Simulation summary

orthorhombic Cs2AgAu (Amm2) / HSE06 / computed band gap including spin-orbit coupling: 0.00 eV